Computed values

According to r2SCAN+D3(BJ), NbWMoSe6 in Cm, no. 8 (2 GPa) has a unit-cell parameter a of 12.56 Å, a b of 3.342 Å, a unit-cell parameter c of 9.921 Å, a theoretical density of 7.801 g/cm³, an average distance from each atom to its closest neighbor of 2.526 Å and a min. Mo–1NN distance of 2.521 Å.
According to TASK, HgZn3Se4 in I-42m, no. 121 has a calculated direct gap E_g,dir of 1.870 eV.
According to DFT-r2SCAN, Al4SiO4 in Cmc21, no. 36 (remark: doubtful) has a hole effective mass m_h* harmonically averaged over directions of 4.415 mₑ.
At the PET-OMat-S (machine-learned potential) level, Ir8Ni in I4/mmm, no. 139 (remark: without LO-TO splitting) shows an ω_max(Γ) of 194 cm^-1.
According to SevenNet-0 (machine-learned potential), MoRu5 in Cmmm, no. 65 has an E_form of -0.07 eV atom⁻¹.
At the r2SCAN+rVV10 level, MgGa6Al in P4/mmm, no. 123 (5 GPa) shows a volume of 16.1 Å³/atom.
At the MEAM (force field) level, CoNi4 in I4/m, no. 87 shows a C44 of 127.2 GPa, a VRH Poisson's ratio of 0.294, a longitudinal sound velocity v_l (polycrystalline) of 5.977 km s⁻¹, a polycrystalline shear wave velocity of 3.227 km s⁻¹ and a Debye temperature Θ_D from the average sound velocity of 482.5 K.
At the DFT-PBEsol level, TaMoSi2C4 in P3m1, no. 156 (P3m1 ordered phase, 40% dissimilar pairs) shows a density of states within about 0.4 eV of the Fermi energy of 0.441 states/eV per atom and an energy relative to the P3m1 ordering with 20% unlike pairs of 104.3 meV atom⁻¹.
At the TM level, MgFeO2 in P4/mmm, no. 123 (remark: doubtful: it includes the strain energy of another functional's geometry) shows an E_form of -1.87 eV atom⁻¹.
At the DFT (LDA) level, SrPbMo2O8 in I-4, no. 82 (ε = +1.6% along [001], all other strain components zero) shows a calculated band gap of 3.28 eV.
At the DFT-r2SCAN level, PdNi2In in P4/mmm, no. 123 ((001)-plane biaxial strain: -1%) shows a volume of 13.8 Å³/atom.
According to DFT-HSE06, MgBePbSiAs4 in C2 has a volume of 23.3 Å³/atom.
According to DFT-HSE06, Pb4Sn3S6Se in Cm (-1% uniaxial strain along [010]) has a calculated direct gap E_g,dir of 0.413 eV, a ΔE vs. the undeformed cell of 0.437 meV atom⁻¹ and a uniaxial stress (+ tensile, − compressive) of -0.587 GPa.
At the DFT-PBEsol level, Co2Ge in Pnma, no. 62 (uniaxial [010] strain of +0.8%) shows a density of states within about 0.4 eV of the Fermi energy of 1.069 states/eV per atom, an electron spin polarization in an energy window around E_F of -25.20 %, a max. atomic spin moment m_s of 0.684 Bohr magnetons, a ΔE vs. the undeformed cell of 0.428 meV atom⁻¹ and a uniaxial stress (+ tensile, − compressive) of 1.844 GPa.
At the DFT-r2SCAN level, Fe5Pt4 in I4/mmm, no. 139 (alternating spin-up and spin-down (001) planes) shows a magnetic moment of 0.00 μB/atom.
According to DFT-PBEsol, CeAuOS in Cmme, no. 67 has an E_form of -1.92 eV atom⁻¹.
According to DFT-r2SCAN, HfMo2Si3C6 in P3m1, no. 156 has an E_form of -0.01 eV atom⁻¹.
At the DFT-r2SCAN level, Ba2Pd6GaAs in R-3m (-0.5% uniaxial strain along [0001]) shows a ΔE vs. the undeformed cell of 0.125 meV atom⁻¹ and a uniaxial stress (+ tensile, − compressive) of -0.316 GPa.
At the SevenNet-l3i5 (machine-learned potential) level, CsBaBi in P4/nmm, no. 129 (3 GPa) shows a volume of 45.9 Å³/atom.
At the DFT-r2SCAN level, NbPt in Pmma (+3.6% shear strain between [010] and [001]) shows a density of states within about 0.2 eV of the Fermi energy of 0.843 states/eV per atom, a Fermi velocity averaged over the Fermi surface of 4.104 10⁵ m/s, a ΔE vs. the undeformed cell of 4.493 meV atom⁻¹ and a shearing stress of 2.402 GPa.
At the DFT-r2SCAN level, W2Co3PtNi2 in Pmm2, no. 25 (constrained to the Fe2Co3PtNi2 lattice) shows a Debye temperature Θ_D from the average sound velocity of 432.7 K.
According to DFT-PBEsol, AuSi4P2 in C2/m, no. 12 has a volume of 17.4 Å³/atom.
At the PET-MAD-S 1.6 (machine-learned potential) level, Lu2Pt in Pnma shows an E_form of -1.01 eV atom⁻¹.
At the DFT-PBEsol level, Ca4GeTeSe4 in I4/m shows a calculated direct gap E_g,dir of 1.353 eV.